DFT results

B2GP-PLYP-D3(BJ)//ωB97X-D3(BJ) gives the gas-phase dissociative ionization e⁻ + SiH2FI → SiHFI + H⁺ + 2 e⁻ (remark: not checked against measurements) a minimum energy thermochemically required for the reaction at 0 K of 17.36 eV.
ωB97M-V//ωB97X-D3(BJ) gives the gas-phase dissociative ionization e⁻ + BMeBr → BMe + Br⁺ + 2 e⁻ (remark: not checked against measurements) a minimum energy thermochemically required for the reaction at 0 K of 14.83 eV.
r²SCAN-D4//ωB97X-D3(BJ) gives the gas-phase electron–SnF(OH)3 collision process yielding the Sn(OH)3⁺ fragment ion, a neutral F atom and 2 free electrons (remark: not checked against measurements) a minimum energy thermochemically required for the reaction at 0 K of 12.86 eV.
PBE0-D3(BJ)//ωB97X-D3(BJ) gives the gas-phase dissociative electron attachment e⁻ + CoFCl2 → CoCl2 + F⁻ (remark: not checked against measurements) a minimum energy thermochemically required for the reaction at 0 K of -0.37 eV.